- SrLaPd2Sb2 [P-3m1]: SevenNet-l3i5 (machine-learned potential) energy of formation -1.1 eV/atom
- NaMgSb [F-43m]: DFT-LDA (remark: doubtful) mean electronic relative permittivity 9.397, long-wavelength refractive index (mean over directions) 3.065
- CdAlSbSe [R3m], biaxially strained by -1% in the (0001) plane: MN15-L theoretical smallest direct gap 1.053 eV
- CdSn2Se2Te [P3m1], -1.5% biaxial strain in the (0001) plane: HISS+SOC volume 28 Å³/atom